DFT results

| formula | symmetry | system | method | remark | ΔEf [eV] |
|---|---|---|---|---|---|
| Pd4 Ti4 Zn1 | I4/mmm, tetragonal | neutral Pd vacancy defect, supercell size: 27 atoms, reference: pure elements | vdW-DF2 | doubtful: it includes the strain energy of another functional's geometry | 1.16 |
| Sr2Au6Zn3 | R-3c | neutral Sr vacancy, 44-atom cell, from the pure elements | DFT (PBEsol) | - | 3.50 |
| Mn1 Ta2 | I4/mmm, tetragonal | neutral Ta vacancy defect, supercell of 27 atoms, under tantalum-rich conditions | r2SCAN meta-GGA | - | 4.55 |
| Co4 Nb1 Ni1 | F-43m, cubic | neutral antisite Nb on the Ni sublattice, supercell size: 24 atoms, reference: pure elements | r2SCAN meta-GGA | - | -0.51 |
| Cd1 Hg4 S1 Se4 | Imm2, orthorhombic | neutral Se vacancy defect (site 3 of 4), supercell size: 30 atoms, reference: pure elements | HSE06 hybrid DFT | doubtful: it includes the strain energy of another functional's geometry | 2.14 |
| ScPt5P | P4/mmm | neutral Sc vacancy, 28-atom cell, from the pure elements | MACE-MPA-0 (machine-learned potential) | - | 4.99 |
| As1 In8 P6 Sb1 | Pm, monoclinic | neutral P vacancy defect (site 4 of 6), supercell size: 32 atoms, reference: pure elements | MACE-MPA-0+D3(BJ) (machine-learned potential) | - | 1.86 |
| Al5 As6 Ga2 P1 | Cm, monoclinic | neutral antisite P on the Ga sublattice (next to 3 As and 1 P), supercell size: 28 atoms, reference: pure elements | PET-MAD-S 1.6 (machine-learned potential) | - | 2.55 |
| Ba7 Bi3 O2 | I4/mmm, tetragonal | neutral Bi vacancy defect (12-fold site), supercell size: 24 atoms, reference: pure elements | MACE-MPA-0 (machine-learned potential) | - | 3.62 |
| Ga2 Os1 | Fddd, orthorhombic | neutral antisite Ga on the Os sublattice, supercell of 36 atoms, under gallium-rich conditions | AM05 | doubtful: it includes the strain energy of another functional's geometry | 2.29 |
| Au1 In3 Pd12 | P4/mmm, tetragonal | neutral Pd vacancy defect (site 5 of 5), supercell size: 32 atoms, reference: pure elements | r2SCAN meta-GGA | - | 1.08 |
| Fe4 In1 Ti1 | F-43m, cubic | neutral Ti vacancy defect, supercell size: 24 atoms, reference: pure elements | PET-OMat-S (machine-learned potential) | - | 3.44 |
| Hf2 Ni4 Sb4 Zr1 | I-42m, tetragonal | neutral Ni vacancy defect, supercell size: 33 atoms, reference: pure elements | r2SCAN meta-GGA | - | 1.34 |
| VTaO4 | I-4m2 | neutral O vacancy (next to 1 Ta and 2 V), 30-atom cell, from the pure elements | HSE06 hybrid DFT | doubtful: it includes the strain energy of another functional's geometry | 5.87 |
| Ga9 Hf2 Sc1 | P4/mmm, tetragonal | neutral Sc vacancy defect, supercell size: 48 atoms, reference: pure elements | MACE-MPA-0 (machine-learned potential) | - | 2.08 |
| Ca2 Cr3 O8 | C2/m, monoclinic | neutral Ca vacancy defect, supercell size: 26 atoms, reference: pure elements | r2SCAN meta-GGA | - | 7.87 |
| Co3 Ga2 Mn1 | P-3m1, trigonal | neutral Co vacancy defect (next to 5 Ga and 3 Mn), supercell size: 36 atoms, reference: pure elements | PET-OMat-S (machine-learned potential) | - | 0.80 |
| Au3 Bi1 In1 Sn1 | R3, rhombohedral | neutral antisite In on the Bi sublattice, supercell size: 24 atoms, reference: pure elements | r2SCAN meta-GGA | - | -0.38 |
| Rh1 Y6 Zn1 | C2/m, monoclinic | neutral Rh vacancy defect, supercell size: 32 atoms, reference: pure elements | HSE06 hybrid DFT | doubtful: it includes the strain energy of another functional's geometry | 2.54 |
| Fe4 Hf1 Ta1 | F-43m, cubic | neutral Hf vacancy defect, supercell size: 24 atoms, reference: pure elements | mBEEF | doubtful: it includes the strain energy of another functional's geometry | 3.69 |
| Ag1 Cu1 Ge1 Hg1 Te4 | I-4, tetragonal | neutral antisite Te on the Ge sublattice, supercell size: 32 atoms, reference: pure elements | PBEsol+D3(BJ) | doubtful: it includes the strain energy of another functional's geometry | 1.26 |
| C2 Cr1 Ti1 | P63/mmc, hexagonal | neutral Cr vacancy defect, supercell size: 32 atoms, reference: pure elements | DFT-LDA | doubtful: it includes the strain energy of another functional's geometry | 5.29 |
| In5Al2As7 | I-4m2 | neutral As-on-In antisite (site 1 of 3), 28-atom cell, from the pure elements | r2SCAN meta-GGA | - | 2.10 |
| Sc2 Sr1 Te4 | P21/m, monoclinic | neutral Te vacancy defect (next to 4 Sc), supercell size: 28 atoms, reference: pure elements | AM05 | doubtful: it includes the strain energy of another functional's geometry | 3.05 |
| Bi1 Pd14 Pt1 | Amm2, orthorhombic | neutral antisite Pt on the Pd sublattice (site 2 of 7), supercell size: 32 atoms, reference: pure elements | r2SCAN meta-GGA | - | -0.02 |
| Ge2 O8 Si1 Sn1 | P2/m, monoclinic | neutral Si vacancy defect, supercell size: 48 atoms, reference: pure elements | HSE06 hybrid DFT | doubtful: it includes the strain energy of another functional's geometry | 14.91 |
| Al3PAsSb | C2221 | neutral Sb-on-P antisite, 24-atom cell, from the pure elements | HSE06 hybrid DFT | doubtful: it includes the strain energy of another functional's geometry | 1.16 |
| Ge1 Si3 Sn6 | P1, triclinic | neutral Si vacancy defect (next to 1 Ge and 3 Si), supercell size: 30 atoms, reference: pure elements | OFR2 | doubtful: it includes the strain energy of another functional's geometry | 1.52 |
| In8P5As2Sb | Amm2 | neutral Sb-on-In antisite (site 2 of 4), 32-atom cell, from the pure elements | HSE06 hybrid DFT | doubtful: it includes the strain energy of another functional's geometry | 2.35 |
| Nb1 Ru3 Ta1 Ti1 | P4mm, tetragonal | neutral antisite Ta on the Ti sublattice, supercell size: 24 atoms, reference: pure elements | r2SCAN meta-GGA | - | 0.86 |
| MgY2Cu2 | P4/mbm | neutral Mg-on-Y antisite, 30-atom cell, from the pure elements | DFT-LDA | doubtful: it includes the strain energy of another functional's geometry | 0.91 |
| C3 Hf4 N3 Nb2 | P2/m, monoclinic | neutral Hf vacancy defect (site 1 of 2), supercell size: 24 atoms, reference: pure elements | HSE06 hybrid DFT | doubtful: it includes the strain energy of another functional's geometry | 5.30 |